Within HSE06, LaAgCuGa3 (P-6m2) (remark: doubtful: it includes the strain energy of another functional's geometry) is found to have a formation energy from the elements of -0.44 eV per atom. Sc2IrNi3 (R-3m) was studied in LDA, where its formation energy from the elements equals -0.66 eV per atom. Within PBEsol, Cd2SiGeN4 (I-4) is found to have a formation energy from the elements of -0.36 eV per atom. Within PBEsol, CoAg5 (P4/mmm) is found to have a formation energy from the elements of 0.18 eV per atom. Rh2ZnSi (P4/mmm) was studied in HSE06, where its formation energy from the elements equals -0.89 eV per atom. Within r2SCAN, KAgCdS2 (P2/c) is found to have a formation energy from the elements of -0.82 eV per atom. Within LAK, PdAl2Se4 (P-42m) (remark: doubtful: it includes the strain energy of another functional's geometry) is found to have a formation energy from the elements of -0.63 eV per atom. BeCdZn2S4 (R3m) was studied in HSE06 (remark: doubtful: it includes the strain energy of another functional's geometry), where its formation energy from the elements equals -0.90 eV per atom.